Crystal & Symmetry & System & Functional & Remark & Result \\
\hline
Cu & No. 225 & Mn-P pair (Mn on Cu's site and P on Cu's site), 3.59 Å pair in a 108-site cell, parent sites 3.57 Å apart, 4 host atoms common to both first shells & r2SCAN & - & closest P-Cu contact 2.52 angstrom; displacement of P from the ideal lattice site 0.00 angstrom \\
a 4-layer stack of GaS in AbbA BccB CaaC AccA stacking & - & sites lettered from the bottom, anions in capitals & optB86b-vdW & not checked against measurements & difference in mean electrostatic potential at the atomic sites (layer 2 minus layer 1, counted from the bottom) -8.4 mV; difference in mean electrostatic potential at the atomic sites (layer 3 minus layer 2, counted from the bottom) -15.3 mV; difference in mean electrostatic potential at the atomic sites (layer 4 minus layer 3, counted from the bottom) -7.0 mV \\
non-crystalline In–Ga–Zn oxide with [In]:[Ga]:[Zn] = 1:4:1 & - & O atom (bonded to 2 Ga and 1 Zn at 1.82 to 2.06 Å), pristine structure from quench run 8 & HSE06 on r2SCAN geometries & such values missed their lab check; a learned potential made the glass & ¹⁷O quadrupolar coupling constant C_Q 6.13 MHz \\
reaction Al(CH$_{3}$)$_{3}$* → Al(CH$_{3}$)$_{2}$* + CH$_{3}$* on Al/Ni-terminated NiAl(110) precovered with 2.4 acac per nm² & - & 1.64 nm² cell, acac: acetylacetonate & rev-vdW-DF2 & this method missed its lab check on clean surfaces' barriers & E$_{a}$,rev (from separately adsorbed products) 0.86 eV \\
4H-SiC & P63mc & vanadium (V, which isn't a vacancy) on Si's site next to interstitial C, 4H polytype, charge +3, Cs symmetry, local vibrational mode: the 2nd highest of 4 & HSE06 at r2SCAN's lattice & may lie within the host's longitudinal optical band & harm. freq. 1006 cm-1 \\
amorphous In-Zn oxide (In:Zn = 1:5) & - & O atom (bonded to 1 In and 3 Zn; 3.89 Å from the defect) at interstitial H (charge +1; as a hydroxyl; nearest metals Zn at 2.2 Å, Zn at 2.3 Å, Zn at 2.4 Å, Zn at 2.5 Å and Zn at 2.6 Å) & LAK on r2SCAN geometries & such values missed their lab check; a learned potential made the glass & ¹⁷O quadrupolar coupling constant C_Q 2.27 MHz \\
single indium adatom at an A-type step, with its square microfacet, on Pt(111) & - & - & transition-state theory on r2SCAN+rVV10 with PBEsol's prefactor & this method missed its lab check on barriers; the slab's magnetism may be an artefact; only a scale, as the barrier is under 3 kT & rate constant k(250 °C) per path for terrace hops 1.1e+11 s⁻¹; rate constant k(400 °C) per path for terrace hops 1.9e+11 s⁻¹ \\
hydroxylated monoclinic ZrO2(001), with 7.5 bridging OH per nm², after adsorbing 5.6 HCl per nm² & - & 1.07 nm² cell & r2SCAN+rVV10 & a rebuilt layer, which a real surface needn't reach & E$_{HOMO}$ of the slab's top half (vs. vacuum level) -8.39 eV; E$_{LUMO}$ − E$_{vac}$ for the upper half of the slab -4.42 eV \\
amorphous Ga-Zn oxide (Ga:Zn = 1:2) & - & Ga atom (bonded to 4 O; 2.62 Å from the defect) at interstitial H (charge +1; as a hydroxyl; nearest metals Zn at 2.4 Å, Zn at 2.4 Å, Zn at 2.4 Å, Ga at 2.6 Å and Zn at 2.8 Å) & LAK on r2SCAN geometries & such values missed their lab check; a learned potential made the glass; includes a lasting rearrangement of the glass & ⁷¹Ga NMR quadrupolar coupling parameter C_Q 9.8 MHz \\
zinc-blende GaP & F-43m & Hg on Ga's site, charge 0, spin 1/2, about Cs symmetry, nucleus: P with 4 Ga at 2.36 to 2.37 Å, 3.76 Å from the atom with the most spin, mean of 2 alike & HSE06 & probably depends on the cell's size; sensitive to the k-mesh & spin density integrated over the atom's Voronoi cell 0.044 electrons; N$_{s}$↑ − N$_{s}$↓ in the atom's PAW sphere 0.001 electrons; local p-channel spin population (PAW-sphere projection) 0.029 electrons \\
amorphous Al2O3 between Mo(110) electrodes with 6.2 more O per nm² & - & O atom (bonded to 2 Al at 1.70 to 1.72 Å with an angle of 142°; 3.1 Å from the defect's centre; 2.7 Å into the amorphous Al2O3 from the electrode's outer plane) at Si on Mo's site (0.3 Å into the electrode from the electrode's outer plane) in a stack & PBEsol ΔSCF on r2SCAN geometries & atoms' shifts narrowly missed their lab check; one small model of the interface; the stack has a lower, rebuilt form & ΔE$_{B}$(O 1s) relative to the same atom in the defect-free system -0.69 eV; initial-state part of the defect-induced O 1s BE shift (same atom, with vs. without the defect) -1.08 eV; final-state component of the O 1s CLS vs. the same atom in the defect-free cell 0.39 eV \\
clean Al(111) surface & - & C atom (in CO; bonded to O, and to Al of the surface) of the adsorbed product of the step Co(C5H5)(CO)* → Co(C5H5)* + CO* (earlier: CoCp(CO)2 dissociates at its bond to CO), at a coverage of 0.91/nm² & RPBE ΔSCF on r2SCAN+rVV10 geometries & not checked against measurements; the product may have lower forms & vacuum-referenced C 1s binding-energy shift ΔE$_{b}$ (adsorbate-free work function φ added) from C attached to O and Co in gaseous (η⁵-C₅H₅)Co(CO)₂ -3.03 eV \\
a Ge dangling bond (backed by three Ge) with added OH near the interface of SiO2 on Ge(001) & - & 1.0 Å into the Ge from interface 2 & r2SCAN & one site in one model; the site was built around H, so may be tight; a lower structure may be missing; its depth differs with its charge; not checked against measurements & E$_{pass}$ with O$_{2}$ and H$_{2}$ molecules, E$_{F}$ at midgap of Ge, negative means exothermic -2.77 eV; reaction energy ΔE of defect + H$_{2}$O → passivated defect + 1/2 H$_{2}$ (Fermi level at Ge midgap, negative when exothermic) -0.29 eV \\
W(CO)$_{5}$⁺ + pyridine + 2 e⁻ channel of gas-phase electron-impact ionization of W(CO)$_{5}$(py) & - & py: pyridine & ωB97M-V//ωB97X-D3(BJ) & not checked against measurements; far from the other functionals & 0 K thermochemical threshold energy 9.50 eV \\
gaseous SbCl2(OSiMe3) & - & name: dichloro(trimethylsiloxo)antimony & binary-encounter-Bethe (BEB) theory on G0W0 levels//ωB97X-D3(BJ) & not checked against measurements & electron energy at the peak of the ionisation cross section 69 eV \\
slab model of the monoclinic Hf$_{0.5}$Zr$_{0.5}$O$_{2}$ (001) surface (P21/c, free-standing, 6 cation layers) & - & alternate Hf and Zr planes, 2×1 cell, no passivation, 1 Sr for Hf and 1 V_O per 53 Å² of cell area, dopants in the innermost layers & PBEsol on r2SCAN+rVV10 geometries & not checked against measurements & dissolution energy of rocksalt SrO with displaced host cations forming monoclinic HfO$_{2}$ 1.044 eV per Sr \\